DFT results

At the r2SCAN-D4//ωB97X-D3(BJ) level, gaseous Mo(EtCp)⁺ (triplet, rearranged, cation of: (ethylcyclopentadienyl)molybdenum) shows an electronic energy of the quintet relative to the triplet of 0.19 eV. According to r2SCAN, an O atom (bonded to 1 In and 3 Zn; 3.64 Å from the defect) at an O vacancy holding one H (charge -1; as H on metal; the missing O was bonded to 2 In, 1 Ga and 1 Zn; nearest metals Zn at 2.1 Å, Ga at 2.2 Å, In at 2.6 Å, Ga at 3.2 Å and In at 3.2 Å) in low-density non-crystalline InGaZnO4 (mass density 4.75 g/cm³) (remark: not checked against measurements; a learned potential made the glass; it may ionize in a larger cell; metals trap two of the electrons, and in HSE06 such forms are almost never as stable as charge +1; includes a lasting rearrangement of the glass; without the cell's charged background, about 0.2 eV higher per unit of positive charge; with the core hole its sign may differ) has an initial-state O 1s binding-energy shift (relative to its element's mean in the defect-free film) of -0.19 eV and an initial-state O 1s binding-energy shift (relative to the same atom without the defect) of 0.04 eV. According to RPBE//rev-vdW-DF2, AlCl2F(ads) → AlCl2(ads) + F(ads) on IrAl(110) with mixed Al/Ir termination (remark: this method puts whole depositions too far uphill) has a reaction energy (each species adsorbed separately) of 0.59 eV. At the transition-state theory on rev-vdW-DF2//r2SCAN+rVV10 level, the reaction [C4H12NSi]* + Ru(tmm)(CO)3 → [C4H12NSi]Ru(tmm)(CO)2* + CO (Ru(tmm)(CO)3 = tricarbonyl(trimethylenemethane)ruthenium) at a full inhibitor layer of bis(dimethylamino)dimethylsilane (bound by SiMe2(NMe2)2 + H* → SiC4H12N* + C2H7N; 2.0 per nm²) on amorphous TiO2 surface with an OH density of 4.1 nm⁻² (1.46 nm² periodic slab, gas held at 10 Pa) (remark: not checked against measurements; an unconfirmed saddle; one patch of a glass that a learned potential made; with estimated vibrations) shows a log10 of the net rate per site in s⁻¹, ignoring competing reactions (150 °C) of -17.6, a log10 of the net rate per site in s⁻¹, ignoring competing reactions (250 °C) of -14.5 and a log10 of the net rate per site in s⁻¹, ignoring competing reactions (350 °C) of -12.3. At the r2SCAN+rVV10 level, MgCp2 adsorbed on Ru(0001), with a quarter layer of O in hcp hollows (2×2) (undissociated, 0.99 molecules/nm²) (remark: partly dissociated, with a bond stretched by over 18%) shows a shortest bond from adsorbate C to surface Ru of 2.31 Å, a shortest bond from adsorbate Mg to surface O of 1.97 Å, a largest change in Mg-C bond length on adsorption of 1.217 Å, a largest change in C-C bond length on adsorption of -0.045 Å and a largest change in C-H bond length on adsorption of 0.024 Å. At the r2SCAN+rVV10 level, polar orthorhombic (Pca21) ZrO2 with Gd on 12.5% of the cation sites and Ta on 12.5% of the cation sites (stress-free, one quasi-random Zr24Gd4Ta4O64 cell, single domain, axis 1 the long one and 3 along the polarization as counted from fluorite) (remark: not checked against measurements) shows an elastic constant C11 of 324 GPa, an elastic constant C22 of 366 GPa, an elastic constant C33 of 340 GPa, an elastic constant C23 of 118 GPa, an elastic constant C13 of 94 GPa and an elastic constant C12 of 129 GPa. According to HISS, a Hg-on-Zr substitution in monoclinic ZrO2 in P21/c (M_tot = 1 μ_B at q = -3, M_tot = 0 μ_B at q = -4) (remark: one charge is never the lowest (negative U); it has rearranged away from the named sites; this method missed its lab check) has a transition level above valence band (-3/-4) of 4.47 eV and a transition level below conduction band (-3/-4) of 1.67 eV. At the LDA level, anatase TiO2 with 2 Ga for Ti and 1 O vacancy in 8 formula units (lowest arrangement found, stress-free) (remark: the same calculation in r2SCAN+rVV10 missed its lab check; the anatase cell is probably only metastable; these methods wrongly put other TiO2 phases below rutile) shows an energy relative to the rutile phase of -30.7 meV per formula unit. At the ωB97M-V/C-PCM//B3LYP-D4 level, the aqueous cleavage of the Si-Si bond of SiH2(OH)-SiF3 (a cluster model of silicon) by water (3 further explicit waters, in pure water, associative path) (remark: this method missed its lab check; in ωB97M-V/SMD it lies below a neighboring minimum, so is no barrier from that side; the vibrations don't confirm a saddle) shows a Gibbs energy of the first transition state relative to the separated reactants (Si-O forms, 25 °C) of 23.6 kJ/mol. At the PBEsol level, Pca2_1 Hf0.5Zr0.5O2:(Al,Si) with 6.25% Al and 3.12% Si on the cation sublattice and 1.56% charge-compensating V_O on the O sublattice (cell and ions relaxed to zero stress, single Zr15Hf14Al2SiO63 SQS cell, single-domain state, 1 along the long axis, 3 along P measured from the fluorite phase) (remark: not checked against measurements) shows an elastic constant C44 of 69 GPa, an elastic constant C55 of 23 GPa and an elastic constant C66 of 81 GPa. According to PBEsol on r2SCAN+rVV10 geometries, a free-standing (010) film of 6 cation layers cut from polar orthorhombic (Pca21) HfO2 (polar axis c, with 1 × (O replaced by NH) on each face per 26 Å² cell) (remark: not checked against measurements; sensitive to the arrangement of H) has a magnitude of the difference between its faces' vacuum levels of 0.00 eV. At the transition-state theory on r2SCAN+rVV10 level, the reaction O-H* + WCl5 → O-WCl4* + HCl at a full inhibitor layer of (dimethylamino)trimethylsilane (bound by SiMe3(NMe2) + H* → SiC3H9* + C2H7N; 2.7 per nm²) on amorphous Al2O3 surface with an OH density of 7.2 nm⁻² (1.11 nm² periodic slab, gas held at 10 Pa) (remark: not checked against measurements; from a constrained structure, not a true saddle; one patch of a glass that a learned potential made; the slab has a lower form; with estimated vibrations) shows a log10 of the net rate per site in s⁻¹, ignoring competing reactions (250 °C) of -8.4, a log10 of the net rate per site in s⁻¹, ignoring competing reactions (400 °C) of -6.7 and a log10 of the net rate per site in s⁻¹, ignoring competing reactions (550 °C) of -5.5. At the LC-ωPBE-D3(BJ)/SMD//B3LYP-D4 with no outer waters and a literature proton hydration energy level, the aqueous equilibrium [TeO(OH)2(H2O)] + Cl⁻ + H2O + H⁺ ⇌ [TeCl(OH)3(H2O)2] (remark: not checked against measurements, and ωB97M-V/SMD's mean absolute error on binding constants is 8.1 log units) shows a log10 of the equilibrium constant at 25 °C of 7.7. According to PBEsol, wz-GaN:Zn,Hf with 12.5% Zn and 12.5% Hf as percentages of all cation sites (zero external stress, random alloy modelled by one Ga36Zn6Hf6N48 SQS) (remark: not checked against measurements) has an electromechanical coupling kt² of 5.7 %. According to r2SCAN+rVV10, the etch step (*O)SiF3 + HF(g) + NH3(g) → *OH + NH3(g) + SiF4(g) (HF breaking the last Si-O back bond, with NH3 as the proton's relay; once the site has reacted with 1 HF) on amorphous SiO2 with a surface F coverage of 4.1 nm⁻² (Si site, reactant r(Si-F) = 1.56, 1.57, 1.57 Å and r(Si-O) = 1.61 Å, rupture of the 1.61 Å bond, A_cell = 1.45 nm²) (remark: one patch of a glass that a learned potential made; one site of one small amorphous model; the surface is metastable, as it has a lower form) has a zero-point correction to the reaction energy (from the separated reactants to the separated products) of 0.06 eV. According to RPBE//rev-vdW-DF2, *CH3CCHCCH2 → *CH3CCHCCH + *H on NiSi2(111) (Si-terminated) (remark: not checked against measurements) has a reaction energy (each species adsorbed separately) of 0.62 eV.